DFT results

intermetallic Ta$_4$WRu (P4/mmm, No. 123) | PBEsol | DOS near E$_F$ (about ±0.4 eV): 0.571 states/eV per atom
Hf6Nb2CrIn3 (Cmmm) | optPBE-vdW | DOS near E$_F$ (about ±0.4 eV): 0.901 states/eV per atom
TiSn$_3$Te$_4$S$_4$ (P2/m, No. 10) | rVV10 | DOS near E$_F$ (about ±0.4 eV): 0.436 states/eV per atom | highest Gamma-point phonon wavenumber of the calculated cell: 275.6 cm^-1
intermetallic LaAg$_2$Au$_2$ (Immm, No. 71) | vdW-DF-C09 | DOS near E$_F$ (about ±0.4 eV): 0.403 states/eV per atom | highest Gamma-point phonon wavenumber of the calculated cell: 216.6 cm^-1
lanthanum yttrium tantalum oxide (La$_2$Y$_3$Ta$_2$O$_{12}$) (C2/m, No. 12) | r2SCAN+D3(BJ)-ATM (remark: doubtful: a missing or small moment may come from starting with too little spin, or none) | DOS near E$_F$ (about ±0.4 eV): 0.096 states/eV per atom
In$_3$SbS$_2$ (Fmmm, No. 69) | revTPSS | DOS near E$_F$ (about ±0.4 eV): 0.315 states/eV per atom
intermetallic Ta$_5$V (P4/mmm, No. 123) | HSE06 | DOS near E$_F$ (about ±0.4 eV): 1.098 states/eV per atom
intermetallic Ag$_5$Co (P4/mmm, No. 123) | PBEsol | DOS near E$_F$ (about ±0.4 eV): 0.656 states/eV per atom | Hill-averaged shear modulus G$_H$: 40.47 GPa | aggregate Young's modulus Y (VRH): 110.0 GPa | C11: 202.3 GPa | C12: 75.48 GPa | C13: 115.6 GPa